Computed values

1. P-3m1 Pt2Al3(01-12) with one adsorbed F atom per cell, periodic surface cell of 151 Å²: r2SCAN mean Al-F bond length at the interface with the substrate, added-atom bonds only 1.85 Å